r2SCAN meta-GGA run on Ca2NbPt3Ge4 (space group No. 21), In_Ge center (site 3 of 3), sublattice concentration 1/12 finished: substitution energy E_sub = 1.2 eV
HSE06+D3(BJ) run on V2Pt2S3Se5 (space group Cm), Te substituting for S (site 2 of 3), 1 in 6 (remark: doubtful: it includes the strain energy of another functional's geometry) finished: substitution energy E_sub = 0.9 eV
rev-vdW-DF2 run on 1T-HfTe2, Br_Te center, sublattice concentration 1/18 finished: substitution energy E_sub = -0.8 eV
vdW-DF-C09 run on ZrNi2Si2 (space group No. 139), Ru_Si center, sublattice concentration 1/10 (remark: doubtful: it includes the strain energy of another functional's geometry) finished: substitution energy E_sub = 2.8 eV
DFT (PBEsol) run on CrRh3 (space group No. 221), Ru_Rh center, sublattice concentration 1/24 finished: substitution energy E_sub = 0.3 eV
r²SCAN+D3(BJ) run on BiBr (space group P-1), Ge substituting for Bi (site 3 of 4), 1 in 16 finished: substitution energy E_sub = 1.2 eV
r2SCAN meta-GGA run on TiTa5Al2C4 (space group No. 156), Ga_Al center (next to 6 Al and 6 Ta), sublattice concentration 1/8 finished: substitution energy E_sub = 0.1 eV
MACE-MPA-0+D3(BJ) (machine-learned potential) run on In2Ga2SeTe3 (space group No. 156), Pb_In center (site 1 of 2), sublattice concentration 1/8 finished: substitution energy E_sub = 0.6 eV
r2SCAN meta-GGA run on TaCr2 (space group No. 227), Pb_Cr center, sublattice concentration 1/16 finished: substitution energy E_sub = 2.1 eV
r2SCAN meta-GGA run on Sr2AlNbO6 (space group No. 225), Pd_Nb center, sublattice concentration 1/4 finished: substitution energy E_sub = 10.7 eV
DFT (PBEsol) run on Ca2Mg3Ga (space group No. 166), Sn_Ga center, sublattice concentration 1/4 finished: substitution energy E_sub = -0.6 eV
DFT (PBEsol) run on SrB2F8 (space group No. 12), Si_B center, sublattice concentration 1/8 finished: substitution energy E_sub = 2.2 eV
HSE06 hybrid DFT run on D022 VAl3, Y_V center, sublattice concentration 1/9 finished: substitution energy E_sub = 1.7 eV
PET-OMat-S (machine-learned potential) run on Sc3CoIn (space group No. 194), Fe_Co center, sublattice concentration 1/6 finished: substitution energy E_sub = 0.5 eV
r²SCAN+rVV10 run on TaWCo9Cu (space group No. 160), Nb_Ta center, sublattice concentration 1/4 (remark: doubtful: it includes the strain energy of another functional's geometry) finished: substitution energy E_sub = 0.3 eV
DFT-LDA run on monoclinic WO3 (space group P21/c), Pd substituting for W (site 1 of 2), 1 in 8 (remark: doubtful: it includes the strain energy of another functional's geometry) finished: substitution energy E_sub = 11.0 eV
DFT (PBEsol) run on W2Ru5Co (space group No. 38), Ta_W center (site 1 of 2), sublattice concentration 1/8 finished: substitution energy E_sub = -0.3 eV
r2SCAN meta-GGA run on Ca3Al2O6 (space group No. 139), P_O center (next to 1 Al), sublattice concentration 1/30 finished: substitution energy E_sub = 7.6 eV
vdW-DF3-opt2 run on WMoS2Te2 (space group No. 11), Bi_Mo center, sublattice concentration 1/4 (remark: doubtful: it includes the strain energy of another functional's geometry) finished: substitution energy E_sub = 3.4 eV
HSE06 hybrid DFT run on Zn8SeTe7 (space group Pmm2), Al substituting for Zn (site 5 of 6), 1 in 16 (remark: doubtful: it includes the strain energy of another functional's geometry) finished: substitution energy E_sub = 1.5 eV
PET-OMat-S (machine-learned potential) run on Hf3Ge2 (space group No. 127), Pd_Ge center, sublattice concentration 1/12 finished: substitution energy E_sub = 0.9 eV
r²SCAN+D3(BJ)-ATM run on La2Y2Lu2O9 (space group No. 164), Zr_Y center, sublattice concentration 1/6 finished: substitution energy E_sub = 1.8 eV
DFT (PBEsol) run on D022 TaAl3, Pb_Al center (site 1 of 2), sublattice concentration 1/27 finished: substitution energy E_sub = 2.6 eV
DFT (PBEsol) run on Sb2AsS2 (space group No. 12), Cr_Sb center (3-fold site), sublattice concentration 1/12 (remark: doubtful: it includes the strain energy of another functional's geometry) finished: substitution energy E_sub = 0.6 eV